First-principles data

compound & symmetry & theory & remark & result \\
\hline
rhombohedral Ba₃Bi(BO₃)₃ & R-3, no. 148 & r2SCAN & - & avg. Bader charge (Ba) 1.63 e; avg. Bader charge (Bi) 2.00 e; avg. Bader charge (B) 2.39 e; avg. Bader charge (O) -1.56 e \\
rhombohedral Ra₂AcSbO₆ & R-3, no. 148 & r2SCAN & - & NN Sb–O separation 2.01 Å; NN Ac–O separation 2.44 Å; NN Ra–O separation 2.92 Å \\
orthorhombic Mg₁₄ZnGa & Amm2, no. 38 & r2SCAN & - & Zn 3d electron count per atom (filled states) 10; centroid of the occupied Zn 3d PDOS (E_F = 0) -7.46 eV; Ga 4s electron count per atom (filled states) 1.8; centroid of the occupied Ga 4s PDOS (E_F = 0) -6.11 eV; Ga 4p electron count per atom (filled states) 3.6; centroid of the occupied Ga 4p PDOS (E_F = 0) -2.72 eV \\
RaTaF7 & P21/m & r2SCAN & - & NN Ta–F separation 1.92 Å; NN Ra–F separation 2.76 Å \\
tetragonal GdScV₂O₈ & I-4m2, no. 119 & HSE06 & - & calculated E_g (direct) 4.29 eV \\
DyScO2Se & P21/m & r2SCAN & 4f levels left out & calculated E_g (direct) 3.33 eV \\
orthorhombic Mg₃MnSe₄ & Pmn2₁, no. 31 & r2SCAN+rVV10 & - & magnetic moment per atom 0.0 μB per atom \\
orthorhombic CaZn₁₀Ga₂ & Fmmm, no. 69 & r2SCAN & - & DOS(E_F) 0.22 per eV per atom \\